{"formula": "HfV2O7", "sg": "P21", "xc": "r2SCAN", "ρ [g/cm3]": 4.38, "crystal binding energy relative to isolated atoms [eV/atom]": 6.45}
{"formula": "IrSi2", "sg": "C2/m, #12", "xc": "PBEsol", "B0 [GPa]": 195}
{"formula": "ordered Zr0.75Ti0.25C", "sg": "Pm-3m, #221", "xc": "r2SCAN", "B0 [GPa]": 233}
{"formula": "Ba2Th3CSb3", "sg": "P63/mcm", "case": "(10-12) surface, another cut", "xc": "r2SCAN", "E_surf [J m-2]": 0.57}
{"formula": "LiMgNiSb", "sg": "F-43m", "xc": "HSE06", "theoretical Eg [eV]": 0.00}
{"formula": "HfTeS", "sg": "Pnma, #62", "xc": "r2SCAN", "B0 [GPa]": 102}
{"formula": "ScMo3", "sg": "P4/nmm, #129", "xc": "PBEsol", "volume per atom [Å^3/atom]": 17.1}
{"formula": "Hf6N", "sg": "Pmma, #51", "xc": "r2SCAN", "formation energy [eV/atom]": -0.59}